Q: What does DFT-r2SCAN give for the Be-Sc pair (BeGa–ScGa) in hexagonal GaN (charge 0, Cs symmetry, local vibrational mode: the highest of 5)?
A: The fraction of the mode's kinetic energy localized on the defect's Be atom is 0.57, the fractional contribution to the kinetic energy of the mode from one nitrogen atom located 1.67 Å from the defect beryllium is 0.19, the fractional contribution to the kinetic energy of the mode from one nitrogen atom located 1.70 Å from the defect beryllium is 0.06, the fractional contribution to the kinetic energy of the mode from one nitrogen atom located 1.71 Å from the defect beryllium is 0.04 and the angle of the mode eigenvector to the crystallographic c axis at the defect's beryllium atom is 18 °.

Q: What does DFT-r2SCAN give for the Mg-Si pair (MgGa–SiGa) in ZB AsGa (charge 0, Cs symmetry, local vibrational mode: the 2nd highest of 6)?
A: The fraction of the mode's kinetic energy localized on the defect's Si atom is 0.81, the fractional contribution to the kinetic energy of the mode from one arsenic atom located 2.38 Å from the defect silicon is 0.08, the mode kinetic energy fraction on As at 2.41 Å from the defect Si atom (higher value of 2 such neighbors) is 0.04, the mode kinetic energy fraction on As at 2.41 Å from the defect Si atom (lower value of 2 such neighbors) is 0.03 and the angle between ⟨100⟩ and the displacement of the defect Si atom is 18 °.

Q: What does DFT-r2SCAN give for the Ge-O pair (Ge_{Zr}–O_{i}) in baddeleyite (O2Zr) (charge +1, C1 symmetry, local vibrational mode: the only one, mainly a stretch of O-O)?
A: The fraction of the mode's kinetic energy localized on the defect's O atom is 0.51 and the fractional contribution to the kinetic energy of the mode from one oxygen atom located 1.34 Å from the defect oxygen is 0.48.